Calculated properties

orthorhombic Al6P5As (Pmm2), neutral H interstitial (H_i), calculated in a cell of 24 atoms by r2SCAN (remark: doubtful) -> total spin magnetic moment of the cell 0.082 μ_B, max. atomic spin moment ms 0.010 μ_B
β-Si3N4, S substitutional on N (SN) (site 1 of 2), substituted fraction x = 1/16 by PBEsol (remark: doubtful: it includes the strain energy of another functional's geometry) -> substitution energy E_sub 5.5 eV
NiAl, (110) slab, approx. thickness 14 Å, Fe instead of the outermost Al by PBEsol -> electronic density of states near the Fermi level (within about 0.2 eV) 0.685 states/eV per atom, spin polarisation in the vicinity of the Fermi level -37.94 %, max. atomic spin moment ms 3.043 μ_B
monoclinic ordered Ga0.75Al0.25As (Pm), Si substitutional on Ga (SiGa) (site 1 of 3), substituted fraction x = 1/12 by PBEsol -> cell length a 6.598 angstrom, length of lattice vector b 4.016 angstrom, unit-cell parameter c 6.943 angstrom, average distance from the dopant site to its 4 nearest neighbors 2.401 angstrom, relative change in mean atomic volume -0.027 %
rhombohedral Sn9Se16Cl2 (R3m), large pair separation by r²SCAN+D3(BJ) -> cell length a 11.53 angstrom, unit-cell parameter c 18.30 angstrom, d_min(Cl–Cl) 6.095 angstrom
rhombohedral ordered Hg0.8Zn0.2Te(11-20) surface (R3m), 6.8-Å-thick slab by HSE06 -> valence band maximum below the vacuum level 5.4 eV
orthorhombic ordered Sr0.75Ca0.25Si2 (C222) by r2SCAN (remark: doubtful) -> electronic density of states near the Fermi level (within about 0.4 eV) 0.269 states/eV per atom
tetragonal Fe6PtAu (P4/mmm) by r²SCAN+rVV10 -> electronic density of states near the Fermi level (within about 0.4 eV) 0.833 states/eV per atom, spin polarisation in the vicinity of the Fermi level -69.87 %, max. atomic spin moment ms 2.989 μ_B
rhombohedral SbGaSe2Te (R3m), atomically thin sheet, 2 ML by optB88-vdW (remark: doubtful) -> work function φ 4.4 eV
α-NaAlO2(11-20) surface (R-3m), 8.6-Å-thick slab by r2SCAN -> surface formation energy 1.6 J m⁻²
SnGe2N4 (P21/m), (010) surface, 4.8 Å film by PBE -> surface formation energy 1.7 J m⁻²
tetragonal BaSrBi5Sb (P4/mmm) by PBE (remark: doubtful) -> electronic density of states near the Fermi level (within about 0.4 eV) 0.569 states/eV per atom
monoclinic In4GaP3As2 (Cm), neutral P-on-As antisite (PAs) (site 2 of 2), 30 atoms per supercell, pure elements as reference by PBE+D4 (remark: doubtful: it includes the strain energy of another functional's geometry) -> ΔEf -0.1 eV
Ca2Ti2MnO8 (C2/m), (110) surface, 5.2 Å film by PBEsol -> total magnetic moment per atom 0.2 μ_B/atom
Sr2BiNbO6 (I4/m) by SevenNet-0+D3(BJ) (machine-learned potential) -> average volume per atom 15 Å³/atom
trigonal In2Ga2S3Se (P3m1), neutral Ga vacancy defect (VGa) (site 2 of 2), 32 atoms per supercell, pure elements as reference by LDA (remark: doubtful: it includes the strain energy of another functional's geometry) -> ΔEf 2.6 eV